Simulation summary

DFT (r2SCAN) predicts that oxygen incorporated on the nitrogen sublattice (O_N) (next to 3 Ta and 3 V) in ordered Ta0.5Nb0.5VN2 in P-6m2, no. 187 (1 of 16 replaced) has a substitution energy of -1.24 eV.